[r2SCAN meta-GGA] tetragonal ZnAu₂Pt (space group P4/mmm, no. 123), neutral vacant Zn site, 32 atoms/cell: mean density of states in a window of roughly ±0.4 eV centred on EF = 0.219 states/eV per atom
[DFT (PBEsol)] cubic Sc₄SeS₃ (space group Pm3̄m, no. 221), neutral vacant Sc site (next to 4 S and 2 Se), 32 atoms/cell: mean density of states in a window of roughly ±0.4 eV centred on EF = 0.519 states/eV per atom
[HSE06 hybrid DFT] tetragonal Ga₂Ru₂YC (space group P4/mmm, no. 123), neutral vacant Ga site, 24 atoms/cell: mean density of states in a window of roughly ±0.4 eV centred on EF = 0.300 states/eV per atom
[DFT (PBEsol)] trigonal In₃Sc₉N₂ (space group P3̄m1, no. 164): mean density of states in a window of roughly ±0.4 eV centred on EF = 0.787 states/eV per atom
[r2SCAN+D3(BJ)] monoclinic InSb₂Se₄ (space group C2/m, no. 12): mean density of states in a window of roughly ±0.4 eV centred on EF = 0.370 states/eV per atom
[r2SCAN meta-GGA] trigonal Al₂Ta₄CN (space group P3̄m1, no. 164), O at the N position, 1/4 substitution: mean density of states in a window of roughly ±0.4 eV centred on EF = 0.341 states/eV per atom
[MVS] trigonal Hf₂YBa₃O₉ (space group P3̄m1, no. 164): mean density of states in a window of roughly ±0.4 eV centred on EF = 0.640 states/eV per atom
[TPSS] orthorhombic WTaAs₂ (space group Amm2, no. 38): mean density of states in a window of roughly ±0.4 eV centred on EF = 0.565 states/eV per atom